Calculated properties

RbCdCO3H [P-6m2], lattice fixed to that of KCdCO3H / PBEsol (remark: doubtful) / hole conductivity effective mass (directional harmonic mean): 3.718 m_0
Zr2N2O [C2/m] / r2SCAN / lattice parameter along the a axis: 13.69 Å / lattice parameter b: 3.298 Å / unit-cell parameter c: 8.237 Å / mass density: 6.170 g cm⁻³ / average nearest-neighbor distance: 2.142 Å / lattice parameter β (conventional cell): 100.4 deg
CaZrO3 (calcium zirconate) [Amm2] / AM05 / conduction-band effective mass: 1.17 m_0
MgZn5Se2Te4 [P3m1], (0001) plane strained biaxially by +2.4%, remaining dimensions unchanged / r2SCAN / hole conductivity effective mass (directional harmonic mean): 0.332 m_0 / E_strain: 10.62 meV/atom / average in-plane normal stress (+ tensile, − compressive): 2.562 GPa